{"compound": "a perfect crystal of fcc Cu", "system": "pulled normal to (320) at 0 K with the lateral lattice held and no shear, in its smallest cell, which allows no slip", "method": "DFT (PBEsol)", "remark": "not checked against measurements", "theoretical tensile strength from the maximum of the normal stress–strain curve [GPa]": 23.1}